Computed values

Within r2SCAN meta-GGA, RbSrGaF6 (space group P312) is found to have an electron DOS mass mde of 0.59 m_0, a conduction band effective density of states Nc at 300 K of 1.1e+19 cm⁻³, an energy separation between the two lowest conduction bands of 2.69 eV, a hole DOS mass mdh of 25 m_0, a valence-band effective DOS at 300 K of 3.1e+21 cm⁻³ and a ΔE(VB1–VB2) of 0.00 eV.